Computed values

When Cs₂O(0001) on ZnAs(001) is calculated with r2SCAN+rVV10, the work of interfacial separation is 0.371 J/m^2, the minimum atom–atom distance between film and substrate is 3.75 Å and the dipole potential step across the interface is -2.30 eV.
We ran r2SCAN+rVV10 on Sb(0001) on Cu₂ZnSiTe₄(110) and found that its minimum atom–atom distance between film and substrate is 2.51 Å and its dipole potential step across the interface is -0.418 eV.
We ran r2SCAN+rVV10 on Pna21 BiInO3(100) on P42/mnm SnO2(100) and found that its work of interfacial separation is 1.72 J/m^2, its minimum atom–atom distance between film and substrate is 2.04 Å and its dipole potential step across the interface is -1.11 eV.
When Ga2Si2O7 (space group C2/c) is calculated with r²SCAN, the shear modulus μ is 72 GPa and the Young's modulus (Y) is 182 GPa.
We ran r2SCAN+rVV10 with HSE06 band edges on a vertical Bi₂Se₃/WSTe heterostructure of monolayers (remark: unreliable, as it has next to no gap; this method failed a lab check: barrier for holes) and found that its Ev(bottom layer) - Ev(top layer) is 1.23 eV.
When Fm-3m NiSi2(110) on Fm-3m ScAs(100) is calculated with r2SCAN+rVV10, the work of interfacial separation is 1.10 J/m^2, the minimum atom–atom distance between film and substrate is 2.50 Å and the contact potential is 0.336 eV.
We ran r2SCAN+rVV10 with HSE06 band edges on I4/mmm Pt2Si(112) on P-4m2 InGaSb2(100) [zincblende (110)] (remark: this method failed a lab check: a barrier's change between two metals on one substrate) and found that its barrier height ΦBn is -0.177 eV and its barrier height ΦBp is 0.289 eV.
When Rh(111) on SrMg₂N₂(10-11), lattice match 3 is calculated with r2SCAN+rVV10 (remark: this method failed a lab check: work of separation), the work of interfacial separation is 1.58 J/m^2.